When interstitial P diffusion in magnesia in No. 225 (path: the lowest for long-range travel, charge -1) is calculated with DFT (r2SCAN) (remark: not checked against measurements), the migration barrier at a hydrostatic volume change of -1.5% is 1.348 eV, the migration barrier at a hydrostatic volume change of +1.5% is 1.259 eV, the migration barrier at -2% biaxial strain in the (001) plane in the most favourable orientation is 1.089 eV, the migration barrier at +2% biaxial strain in the (001) plane in the most favourable orientation is 0.990 eV, the migration barrier at -1% strain under uniaxial stress along [110] in the most favourable orientation is 1.297 eV and the migration barrier at +1% strain under uniaxial stress along [110] in the most favourable orientation is 1.151 eV.
When the reaction SiH3CH3(g) → SiH2CH3* + H* (dissociative adsorption) at the two atoms of one dimer (bare Ge and bare Ge) on clean Si$_{0.75}$Ge$_{0.25}$(001)-(2×1) at the in-plane lattice constant of Si (−1.0% strain) (surface supercell of 2.36 nm²) is calculated with transition-state theory on r²SCAN+rVV10 (remark: this method missed its lab check on barriers; one random arrangement of the alloy), the log10 of the rate of crossing the barrier in s⁻¹ (from the gas at 1 Torr, per free site, 400 °C) is 1.1, the log10 of the rate of crossing the barrier in s⁻¹ (from the gas at 1 Torr, per free site, 600 °C) is 1.4, the log10 of the rate of crossing the barrier in s⁻¹ (from the gas at 1 Torr, per free site, 800 °C) is 1.6, the log10 of the rate of crossing the barrier in s⁻¹ (from the gas at 1 Torr, per free site, 1000 °C) is 1.8, the log10 of the rate constant of crossing the barrier in s⁻¹ (from the adsorbed state, 400 °C) is 8.0 and the log10 of the rate constant of crossing the barrier in s⁻¹ (from the adsorbed state, 600 °C) is 9.0.